DFT results

[a mean-field microkinetic model on r²SCAN+rVV10//rev-vdW-DF2 (worse than guessing on published processes)] Ru thermal ALD on Ru(101̄5) with Ru(acac)2(CO)₂ as precursor and HCOOH as co-reactant, doses: 10 Pa for 2 s then 100 Pa for 10 s, with 5 s purges, acac: acetylacetonate (remark: this model missed its lab check; every site acts as a step edge in the model; the precursor already loosens a ligand as it lands; the model has no sink for the precursor's carbon, so any that stays limits growth; no growth of Ru, with solid C favoured; that may be false, as this functional puts deposition too far uphill; not yet steady): net Ru GPC at 100 °C = 0.040 atoms/nm²